First-principles data

When the etch step (*O)3SiF + NH3(g) → (*O)2SiF(NH2) + *OH (NH3 breaking the Si-O back bond) on hydroxylated α-cristobalite SiO2(101) (4.9 OH/nm², single silanols) (A_cell = 1.63 nm²) is calculated with transition-state theory on rev-vdW-DF2//r²SCAN+rVV10 (remark: r2SCAN+rVV10 missed its lab check on barriers; a higher saddle may lie on the way), the log10(r/s⁻¹) for barrier crossing per vacant site from the gas at 1 Torr and 250 °C is -7.1, the log10(r/s⁻¹) for barrier crossing per vacant site from the gas at 1 Torr and 600 °C is -3.4, the log10 of the rate constant in s⁻¹ for reaction from the adsorbed state at 25 °C is -15.9, the log10 of the rate constant in s⁻¹ for reaction from the adsorbed state at 250 °C is -4.0 and the log10 of the rate constant in s⁻¹ for reaction from the adsorbed state at 600 °C is 2.3.
When an O atom (bonded to 1 In and 2 Ga; 3.05 Å from the defect) at interstitial H (charge -1; as H on metal; nearest metals Ga at 1.6 Å, Zn at 1.7 Å, Ga at 3.1 Å, Ga at 3.1 Å and Ga at 3.1 Å) in low-density non-crystalline InGaZnO4 (mass density 5.53 g/cm³) is calculated with LAK on r²SCAN geometries (remark: such values missed their lab check; a learned potential made the glass; usually not the lowest form at this charge), the C_Q (e²qQ/h) of ¹⁷O is 5.14 MHz.